Formula  Space group  Case  Method  Remark  Result
(11-20)-oriented Li3N-type Na3N surface  -  8.9 Å film  DFT-PBEsol  doubtful  slab thickness between the outermost nuclei 9.518 Å
orthorhombic VNbTa2Ti2C6  No. 38  neutral missing carbon atom (Va_C) (site 5 of 6), 24-atom cell  DFT-r2SCAN  -  density of electronic states g(E) within roughly 0.4 eV on either side of the Fermi level 0.387 states/eV per atom
2H-WTe2  -  tellurium-site bromine (BrTe), 1 in 16  DFT-PBE  doubtful: it includes the strain energy of another functional's geometry  substitution energy 0.29 eV
CdHgSTe  R3m  (11-20) surface, 4.4 Å film  DFT (LDA)  -  calculated smallest direct gap 1.829 eV
Y4Hf3SnO14  R-3m  -  TPSS  -  E_f -3.39 eV atom⁻¹
AuCuGe2  P-3m1  (10-10) surface, 3.4 Å film  DFT-PBE  -  E_surf 0.52 J m⁻²
orthorhombic InAu2Ag2Y  No. 44  -  PET-OMat-S (machine-learned potential)  doubtful: the cell and its end members may not have kept one structure  ΔE_mix vs. F-43m YAg4In and F-43m YAu4In -29.52 meV atom⁻¹
orthorhombic FeS2  -  neutral missing iron atom (VFe), 48-atom cell, Fe-rich  DFT-r2SCAN  -  defect formation enthalpy ΔHf 2.96 eV